Calculated properties

(111) face of bare nickel, ordered monolayer of the carboxylic acid C9H18O2 (R-COOH → RCOO* + ½ H2, R = octyl), molecular coverage 3.85 nm⁻², 1 per periodic cell | BEEF-vdW on rev-vdW-DF2 geometries (remark: not checked against measurements; uncertain by about 0.2 μB) | m_spin(coated FM slab) − m_spin(uncoated FM slab) 0.2 μB per molecule
(0001) face of bare cobalt, ordered monolayer of the carboxylic acid C13H23F3O2 (R-COOH → RCOO* + ½ H2, R = 12,12,12-trifluorododecyl), molecular coverage 4.76 nm⁻², 1 per periodic cell | optB88-vdW on rev-vdW-DF2 geometries (remark: not checked against measurements; uncertain by about 0.2 μB) | m_spin(coated FM slab) − m_spin(uncoated FM slab) -0.1 μB per molecule